compound	symmetry	system	theory	mean mass of the heavier carrier in HSE06 [mₑ]
Ba2PrGaSe5	Cmc21	-	HSE	0.692
strontium praseodymium indium selenide Sr$_{2}$PrInSe$_{5}$	Cmc2$_{1}$	-	HSE	1.659
Ba2ZrS4	I4/mmm	-	HSE	0.973
barium praseodymium aluminum selenide Ba$_{2}$PrAlSe$_{5}$	Cmc2$_{1}$	carriers: both	HSE	0.732